First-principles data

- C_O with added H near the a-SiO$_2$/a-InGaZnO$_4$ interface, 6.4 Å into the amorphous InGaZnO4 from interface 2: TASK (remark: one site in one model; includes a wider rearrangement of the stack; an unsure charge correction; its depth differs with its charge; the same calculation in HSE06 missed its lab check) transition level above valence band of amorphous InGaZnO4 (+7/+5) 1.14 eV